{"compound": "Zr2Nb4Ge3C3", "space_group": "C2/c", "method": "DFT-r2SCAN", "mean atomic volume [Å3/atom]": 15}